At the r2SCAN+rVV10 level, C₁₃H₈BrN₃O (space group P1̄, No. 2) shows an average net Bader charge per C atom of 0.29 e, an average net Bader charge per H atom of 0.14 e, an average net Bader charge per O atom of -1.21 e, an average net Bader charge per N atom of -1.32 e and an average net Bader charge per Br atom of 0.20 e. At the r²SCAN level, SnP4O12 (space group Pbcn) shows an average net Bader charge per Sn atom of 2.78 e, an average net Bader charge per P atom of 3.88 e and an average net Bader charge per O atom of -1.53 e. According to r²SCAN, SrAu2Sn2 (space group P21/m) has an average net Bader charge per Sr atom of 1.46 e, an average net Bader charge per Au atom of -1.03 e and an average net Bader charge per Sn atom of 0.30 e. At the r2SCAN+U level, Ba₂CuMo₂F₁₄ (space group C2/c, No. 15) shows an average net Bader charge per Ba atom of 1.78 e, an average net Bader charge per Cu atom of 1.39 e, an average net Bader charge per Mo atom of 2.61 e and an average net Bader charge per F atom of -0.73 e. At the r²SCAN level, Mg2PdSi (space group P63/mmc) shows an average net Bader charge per Mg atom of 1.54 e, an average net Bader charge per Pd atom of -2.46 e and an average net Bader charge per Si atom of -0.62 e. At the r²SCAN level, Sr₂CaPd (space group Cmcm, No. 63) shows an average net Bader charge per Sr atom of 1.02 e, an average net Bader charge per Ca atom of 0.51 e and an average net Bader charge per Pd atom of -2.55 e. At the r²SCAN level, TaFeRh₂ (space group P4/mmm, No. 123) shows an average net Bader charge per Ta atom of 1.43 e, an average net Bader charge per Fe atom of 0.30 e and an average net Bader charge per Rh atom of -0.87 e. According to r2SCAN+rVV10, Cs₂ThPuS₄ (space group P2/m, No. 10) has an average net Bader charge per Cs atom of 0.75 e, an average net Bader charge per Th atom of 2.28 e, an average net Bader charge per Pu atom of 1.64 e and an average net Bader charge per S atom of -1.36 e. At the r2SCAN+rVV10 level, TiSeS (space group P2₁/m, No. 11) shows an average net Bader charge per Ti atom of 1.78 e, an average net Bader charge per Se atom of -0.82 e and an average net Bader charge per S atom of -0.96 e. At the r2SCAN+rVV10 level, Rb₂PbGeI₆ (space group Fm3̄m, No. 225) shows an average net Bader charge per Rb atom of 0.89 e, an average net Bader charge per Pb atom of 0.96 e, an average net Bader charge per Ge atom of 0.76 e and an average net Bader charge per I atom of -0.59 e. At the r²SCAN level, SrDy₂O₄ (space group Pnma, No. 62) shows an average net Bader charge per Sr atom of 1.57 e, an average net Bader charge per Dy atom of 2.13 e and an average net Bader charge per O atom of -1.46 e. According to r²SCAN, SrPd₄Sn₄ (space group I4/m, No. 87) has an average net Bader charge per Sr atom of 1.51 e, an average net Bader charge per Pd atom of -0.80 e and an average net Bader charge per Sn atom of 0.42 e. At the r²SCAN level, Zr₃Co₃Ge₃H₂ (space group P6̄2m, No. 189) shows an average net Bader charge per Zr atom of 1.62 e, an average net Bader charge per Co atom of -0.63 e, an average net Bader charge per Ge atom of -0.64 e and an average net Bader charge per H atom of -0.54 e. According to r²SCAN, LiAcMgPt2 (space group I-4m2) has an average net Bader charge per Li atom of 0.85 e, an average net Bader charge per Ac atom of 1.73 e, an average net Bader charge per Mg atom of 1.49 e and an average net Bader charge per Pt atom of -2.04 e. At the r²SCAN level, YRh₅P₂ (space group Immm, No. 71) shows an average net Bader charge per Y atom of 1.84 e, an average net Bader charge per Rh atom of -0.31 e and an average net Bader charge per P atom of -0.13 e. According to r2SCAN+rVV10, CaMg₅(CO₃)(PO₄)₃(OH) (space group P1̄, No. 2) has an average net Bader charge per Ca atom of 1.66 e, an average net Bader charge per Mg atom of 1.77 e, an average net Bader charge per H atom of 0.60 e, an average net Bader charge per C atom of 2.40 e, an average net Bader charge per P atom of 3.88 e and an average net Bader charge per O atom of -1.57 e. According to r²SCAN, Mg₂Ag₃Ga₂ (space group C2/m, No. 12) has an average net Bader charge per Mg atom of 1.54 e, an average net Bader charge per Ag atom of -0.45 e and an average net Bader charge per Ga atom of -0.87 e. At the r²SCAN level, Rb2CuRhF6 (space group Fm-3m) shows an average net Bader charge per Rb atom of 0.91 e, an average net Bader charge per Cu atom of 1.09 e, an average net Bader charge per Rh atom of 1.47 e and an average net Bader charge per F atom of -0.73 e. At the r²SCAN level, La7Pt5 (space group C2/m) shows an average net Bader charge per La atom of 1.38 e and an average net Bader charge per Pt atom of -1.93 e. According to r²SCAN, Y₄CuO₇ (space group C2/m, No. 12) has an average net Bader charge per Y atom of 2.21 e, an average net Bader charge per Cu atom of 1.00 e and an average net Bader charge per O atom of -1.40 e. At the r²SCAN level, FrPdAtO6 (space group P312) shows an average net Bader charge per Fr atom of 0.95 e, an average net Bader charge per Pd atom of 1.55 e, an average net Bader charge per At atom of 3.16 e and an average net Bader charge per O atom of -0.94 e. At the r2SCAN+U level, Sr₂Ni(SeO₃)₃ (space group P1̄, No. 2) shows an average net Bader charge per Sr atom of 1.70 e, an average net Bader charge per Ni atom of 1.38 e, an average net Bader charge per Se atom of 2.02 e and an average net Bader charge per O atom of -1.20 e. According to r2SCAN+rVV10, C₆H₄N₂S₃ (space group Cc, No. 9) has an average net Bader charge per C atom of 0.19 e, an average net Bader charge per H atom of 0.13 e, an average net Bader charge per N atom of -1.26 e and an average net Bader charge per S atom of 0.29 e. According to r²SCAN, Mn₂Co₄GaSi (space group R3̄m, No. 166) has an average net Bader charge per Mn atom of 0.57 e, an average net Bader charge per Co atom of -0.38 e, an average net Bader charge per Ga atom of 0.21 e and an average net Bader charge per Si atom of 0.17 e.